distrontium rhodate (Sr<sub>2</sub>RhO<sub>4</sub>) [I4/mmm] (at 6 GPa) was studied in GGA-PBE, where its net magnetic moment μ equals 0.1 Bohr magnetons per atom.
Fe<sub>3</sub>GaO<sub>6</sub> [R3] was studied in mBJ, where its net magnetic moment μ equals 0.5 Bohr magnetons per atom.